thermal ALD of NiSi on Ni/Si-terminated NiSi(010) (axes b < a < c) from Ni(tmeda)Cl2, then SiH2I2, doses: 10 Pa for 2 s then 100 Pa for 10 s, with 5 s purges, tmeda: tetramethylethylenediamine / a mean-field microkinetic model on rev-vdW-DF2 (worse than guessing on published processes) (remark: this model missed its lab check; growth from the precursor alone may be false; the model has no sink for the precursor's carbon, so any that stays limits growth; some by-products' volatility is assumed; saturation is unsure, as dense layers rebuild the surface; by-products leave only because the model's crowding weakens their binding; self-limited growth, off the film's composition; the amount may depend on the film's assumed reach) / net Ni growth per cycle (300 °C): 17 atoms/nm² / net Si growth per cycle (300 °C): 32 atoms/nm²
thermal ALD of Ni on Ni(111) from Ni(tmeda)Cl2, then N2H4, doses: 10 Pa for 2 s then 100 Pa for 10 s, with 5 s purges, tmeda: tetramethylethylenediamine / a mean-field microkinetic model on RPBE//rev-vdW-DF2 (worse than guessing on published processes) (remark: this model missed its lab check; the model has no sink for the precursor's carbon, so any that stays limits growth; the precursor may be bound too weakly, as this method favours another spin; saturation is unsure, as dense layers rebuild the surface; self-limited growth, with solid C favoured) / net Ni growth per cycle (300 °C): 0.16 atoms/nm²